First-principles data

beta-Si$_{3}$N$_{4}$, mercury on the silicon site (Hg$_\text{Si}$), charge -2, atom: Si with 4 N at 1.63 to 1.75 Å, 3.2 Å from the defect / DFT-r2SCAN / Bader charge of Si (ground state) 3.09 e / change in the Bader charge of Si (from the perfect crystal) 0.01 e
CoSi$_{2}$(111) (bare, Si-Co-Si termination), surface Si atom (bonded to 3 Co and Si, and to N of the adsorbate; 0.1 Å above the adsorbate-free surface's top heavy atom) beside reacted SiH3(NEt2) (split into C4H12NSi (on Co and Si) and H (on Co and Si)), surface concentration Γ = 0.91 nm⁻² / r2SCAN on r2SCAN+rVV10 geometries (remark: other products may be lower) / Bader charge of Si (ground state) 0.94 e / Bader charge of Si (with the core hole, counting its charge) 0.07 e
amorphous SiO$_{2}$ with 4.1 OH groups/nm², Si atom (in C4H13N2Si; bonded to H and 2 N, and to O of the surface) of the adsorbed product of the step O-H* + SiH(NMe2)3 → O-SiH(NMe2)2* + HNMe2, surface concentration Γ = 0.69 nm⁻² / r2SCAN on r2SCAN+rVV10 geometries (remark: one small patch, and a learned potential made the glass; the surface is metastable, as it has a lower form; the product may have lower forms) / Bader charge of Si (ground state) 3.00 e / Bader charge of Si (with the core hole, counting its charge) 2.83 e / adsorbate's gain of Bader electrons with the core hole (which overstates the charge transfer) 0.22
InGaZnO4 in P2/m, Al on Ga's site next to Si on Ga's site, Ga and Zn ordered in rows, charge +1, atom: Si with 4 O at 1.63 to 1.67 Å, part of the defect / DFT-r2SCAN / Bader charge of Si (ground state) 3.20 e